Calculated properties

* NbCo₂Ni [P4/mmm, tetragonal]: r2SCAN-L theoretical band gap 0.00 eV
* ordered Pd₂Ge₀.₅Si₀.₅ [P4/mmm, tetragonal]: PBEsol+DMFT maximum dynamically screened moment of a d shell in the paramagnetic state 0.000 Bohr magnetons, maximum short-time (τ = 0) d-shell moment 0.756 Bohr magnetons, effective mass enhancement 1.020
* BaTiAs2O8 [P-3m1]: MS0 (remark: doubtful: it includes the strain energy of another functional's geometry) formation energy per atom -2.24 eV per atom
* Ba₂CrNbS₆ [Fm3̄m, cubic]: r2SCAN (remark: not the ground state) formation energy per atom -1.61 eV per atom
* PtAg₂Cu [Cmmm, orthorhombic]: HSE06 formation energy per atom -0.01 eV per atom
* Nb₆InBi [Pm3̄, cubic]: vdW-DF3-opt1 V/N 18.6 Å3/atom
* InSeF [P6₃mc, hexagonal]: LDA V/N 18.1 Å3/atom
* ScPt₂Ni [P4/mmm, tetragonal]: HSE06 bulk elastic modulus 184 GPa